Calculations on a (110)-oriented surface of HfCoSi (F$\bar{4}$3m, no. 216) (4.0 Å film) with PBEsol yield an average distance from each atom to its closest neighbor of 2.278 Å, a film thickness measured between the outermost atomic centers of 2.229 Å and a minimum nearest-neighbour distance of 2.259 Å.
With PBE, we obtain for a (110)-oriented surface of cubic ZnS (11.6 Å film) an average distance from each atom to its closest neighbor of 2.312 Å, a film thickness measured between the outermost atomic centers of 9.902 Å and a minimum nearest-neighbour distance of 2.276 Å.
Calculations on an ultrathin sheet of HfSTe (P6$_{3}$mc, no. 186) (3 layers) with PBE+D3(BJ) yield an average distance from each atom to its closest neighbor of 2.664 Å, a vertical distance between the top and bottom atoms of 16.42 Å and a mean interlayer distance of 6.506 Å.
Calculations on an ultrathin sheet of ScTaS$_{6}$ (Pm, no. 6) (1 layer) with r2SCAN+D3(BJ) yield an average distance from each atom to its closest neighbor of 2.283 Å, a vertical distance between the top and bottom atoms of 5.980 Å, an a of 3.438 Å and a cell length b of 5.065 Å.
Calculations on an ultrathin sheet of 1T-VS$_{2}$ (2 layers) with r2SCAN+D3(BJ) yield an average distance from each atom to its closest neighbor of 2.336 Å, a vertical distance between the top and bottom atoms of 8.711 Å and a mean interlayer distance of 5.807 Å.
Calculations on a (100)-oriented surface of TiO$_{2}$(B) (C2/m, no. 12) (11.8 Å film) with PBE yield an average distance from each atom to its closest neighbor of 1.845 Å, a film thickness measured between the outermost atomic centers of 10.14 Å and a minimum nearest-neighbour distance of 1.726 Å.
Calculations on an ultrathin sheet of ordered Sn$_{0.75}$Ge$_{0.25}$Se with PBEsol yield an average distance from each atom to its closest neighbor of 2.642 Å, a vertical distance between the top and bottom atoms of 2.717 Å, an a of 8.365 Å, a cell length b of 8.482 Å, a Ge–neighbour distance averaged over the 5 closest atoms of 2.892 Å and a Sn–neighbour distance averaged over the 5 closest atoms of 2.925 Å.
Calculations on the (11-20) surface of wurtzite InN (P63mc) (7.2 Å film) with PBE yield an average distance from each atom to its closest neighbor of 2.123 Å, a film thickness measured between the outermost atomic centers of 5.464 Å and a minimum nearest-neighbour distance of 2.085 Å.
Calculations on a (11$\bar{2}$0)-oriented surface of TiNbN$_{2}$ (P3m1, no. 156) (8.0 Å film) with PBE yield an average distance from each atom to its closest neighbor of 1.955 Å, a film thickness measured between the outermost atomic centers of 6.604 Å and a minimum nearest-neighbour distance of 1.895 Å.
Calculations on a (100)-oriented surface of SrAl$_{4}$ (I4/mmm, no. 139) (4.5 Å film) with PBE yield an average distance from each atom to its closest neighbor of 2.832 Å, a film thickness measured between the outermost atomic centers of 2.425 Å and a minimum nearest-neighbour distance of 2.652 Å.
With PBEsol, we obtain for a (110)-oriented surface of PtCoGeSi (P4mm, no. 99) (4.6 Å film) an average distance from each atom to its closest neighbor of 2.330 Å, a film thickness measured between the outermost atomic centers of 2.576 Å and a minimum nearest-neighbour distance of 2.212 Å.
With PBEsol, we obtain for a (111)-oriented surface of L12 Ni$_{3}$Mn (Pm$\bar{3}$m, no. 221) (4.0 Å film) an average distance from each atom to its closest neighbor of 2.416 Å, a film thickness measured between the outermost atomic centers of 2.212 Å and a minimum nearest-neighbour distance of 2.394 Å.
Calculations on a (001)-oriented surface of NiB (Cmcm, no. 63) (8.9 Å film) with PBEsol yield an average distance from each atom to its closest neighbor of 1.927 Å, a film thickness measured between the outermost atomic centers of 7.332 Å and a minimum nearest-neighbour distance of 1.787 Å.
Calculations on a (11$\bar{2}$0)-oriented surface of ordered Mg$_{0.5}$Zn$_{0.5}$Se (R3m, no. 160) (4.1 Å film) with PBE yield an average distance from each atom to its closest neighbor of 2.427 Å, a film thickness measured between the outermost atomic centers of 2.564 Å and a minimum nearest-neighbour distance of 2.394 Å.
Calculations on a (100)-oriented surface of Rh$_{3}$Co$_{2}$Al$_{5}$ (C2/m, no. 12) (12.0 Å film) with PBE yield an average distance from each atom to its closest neighbor of 2.482 Å, a film thickness measured between the outermost atomic centers of 10.74 Å and a minimum nearest-neighbour distance of 2.428 Å.
With PBEsol, we obtain for a (100)-oriented surface of ordered W$_{0.5}$Mo$_{0.5}$N (Imm2, no. 44) (7.1 Å film) an average distance from each atom to its closest neighbor of 2.108 Å, a film thickness measured between the outermost atomic centers of 5.589 Å and a minimum nearest-neighbour distance of 2.047 Å.
Calculations on a (010)-oriented surface of CoAs (Pnma, no. 62) (7.0 Å film) with PBE yield an average distance from each atom to its closest neighbor of 2.291 Å, a film thickness measured between the outermost atomic centers of 5.462 Å and a minimum nearest-neighbour distance of 2.259 Å.
Calculations on an ultrathin sheet of CoSBr (Pmmn, no. 59) (1 layer) with rev-vdW-DF2 yield an average distance from each atom to its closest neighbor of 2.286 Å, a vertical distance between the top and bottom atoms of 5.426 Å, an a of 3.376 Å and a cell length b of 4.383 Å.
Calculations on the (10-10) surface of NiFe (R-3m) (3.6 Å film) with PBEsol yield an average distance from each atom to its closest neighbor of 2.379 Å, a film thickness measured between the outermost atomic centers of 2.673 Å and a minimum nearest-neighbour distance of 2.370 Å.
Calculations on a (010)-oriented surface of LiTi$_{2}$O$_{4}$ (Imm2, no. 44) (10.0 Å film) with PBEsol yield an average distance from each atom to its closest neighbor of 1.904 Å, a film thickness measured between the outermost atomic centers of 8.649 Å and a minimum nearest-neighbour distance of 1.780 Å.
Calculations on a (001)-oriented surface of lime (CaO) (7.2 Å film) with PBEsol yield an average distance from each atom to its closest neighbor of 2.349 Å, a film thickness measured between the outermost atomic centers of 4.712 Å and a minimum nearest-neighbour distance of 2.341 Å.
Calculations on a (100)-oriented surface of Hg$_{2}$ZnSeTe$_{2}$ (Imm2, no. 44) (4.4 Å film) with PBEsol yield an average distance from each atom to its closest neighbor of 2.572 Å, a film thickness measured between the outermost atomic centers of 3.162 Å and a minimum nearest-neighbour distance of 2.363 Å.
With PBEsol, we obtain for the (111) surface of Cs2TeI6 (Fm-3m) (20.1 Å film) an average distance from each atom to its closest neighbor of 3.173 Å, a film thickness measured between the outermost atomic centers of 16.76 Å and a minimum nearest-neighbour distance of 2.923 Å.
With PBE, we obtain for a (100)-oriented surface of PbFCl-type PrOCl (4.0 Å film) an average distance from each atom to its closest neighbor of 2.465 Å, a film thickness measured between the outermost atomic centers of 3.105 Å and a minimum nearest-neighbour distance of 2.224 Å.